{"formula": "CaZn3O4", "sg": "Pmm2", "xc": "MACE-MPA-0+D3(BJ) (machine-learned potential)", "v_t (polycrystal) [km s⁻¹]": 2.357, "θ_D from elastic constants [K]": 335.1}
{"formula": "MgSnO2", "sg": "P4/nmm", "xc": "PBE", "atomic volume [Å³/atom]": 15.6}
{"formula": "cubic BaTiO3", "xc": "LDA", "relative total energy (P4mm phase taken as zero) [meV/atom]": 1.41}
{"formula": "WZrS3Se", "sg": "P3m1", "xc": "PW91", "calculated energy band gap [eV]": 0.00}
{"formula": "SiGe2N4", "sg": "P2_1/m", "case": "+3% biaxial strain in the (010) plane, other dimensions held", "xc": "PET-OMat-S (machine-learned potential)", "E_strain [meV/atom]": 29.60, "mean in-plane stress σ_∥ (positive = tensile) [GPa]": 12.40}
{"formula": "LiInOTe", "sg": "Pmm2", "case": "-1.6% biaxial strain in the (001) plane", "xc": "PBE", "mean density of states in a window of roughly ±0.2 eV centred on E_F [states/eV per atom]": 0.230, "Fermi velocity averaged over the Fermi surface [10⁵ m/s]": 5.032}
{"formula": "ZrTiO4", "sg": "P-4m2", "case": "at 5 GPa", "xc": "PET-OMAD-S+D3(BJ) (machine-learned potential)", "atomic volume [Å³/atom]": 9.9}
{"formula": "Pt6GeSi2", "sg": "P-6", "case": "-1% uniaxial strain along [0001]", "xc": "PET-OMat-S (machine-learned potential)", "atomic volume [Å³/atom]": 15.1}
{"formula": "Li3TaAs2Cl2", "sg": "Fmm2", "case": "at 3 GPa", "xc": "revPBE", "remark": "doubtful", "mean density of states in a window of roughly ±0.2 eV centred on E_F [states/eV per atom]": 0.321}
{"formula": "InGaSe2", "case": "nanosheet, on the lattice of InGaS2", "xc": "r2SCAN", "remark": "doubtful", "ionisation energy [eV]": 5.97}
{"formula": "RbCdSb", "sg": "P4/nmm", "xc": "optB88-vdW", "minimum optical phonon frequency ω_min at the Γ point (imaginary modes negative) [cm^-1]": 39.60}
{"formula": "InGa5Te6", "case": "nanosheet, -2.4% biaxial strain in its plane", "xc": "r2SCAN+D3(BJ)", "ionisation energy [eV]": 5.10}